DFT results

Q: What does PBE bands matched to HSE06, with golden-rule ionisation and PBE phonon scattering in an energy-diffusion equation give for a (GeSi)(Si) region 1.52 µm thick with a doping level of 2 × 10¹⁵ cm⁻³?
A: The field at which holes ionise 10⁴ times per cm is 0.329 MV/cm.

Q: What does PBE bands matched to HSE06, with golden-rule ionisation and PBE phonon scattering in an energy-diffusion equation give for an Al3GaAs4 region 1 µm thick with a doping level of 1 × 10¹⁵ cm⁻³?
A: The field at which holes ionise 10⁴ times per cm is 0.469 MV/cm.

Task: estimate the PBE bands matched to HSE06, with golden-rule ionisation and PBE phonon scattering in an energy-diffusion equation result for 0.85 µm of In2AsP, doped to 1e15 cm⁻³.
Answer: field at which holes ionise 10⁴ times per cm 0.327 MV/cm

Q: What does PBE bands matched to HSE06, with golden-rule ionisation and PBE phonon scattering in an energy-diffusion equation give for 1.4 µm of Al4AsSb3, doped to 1e15 cm⁻³?
A: The field at which holes ionise 10⁴ times per cm is 0.439 MV/cm.

Q: What does PBE bands matched to HSE06, with golden-rule ionisation and PBE phonon scattering in an energy-diffusion equation give for 1.25 µm of AlGa3As3P, doped to 1e15 cm⁻³?
A: The field at which holes ionise 10⁴ times per cm is 0.420 MV/cm.

Q: What does PBE bands matched to HSE06, with golden-rule ionisation and PBE phonon scattering in an energy-diffusion equation give for a Ga4As3P region 0.64 µm thick with a doping level of 1 × 10¹⁵ cm⁻³?
A: The field at which holes ionise 10⁴ times per cm is 0.363 MV/cm.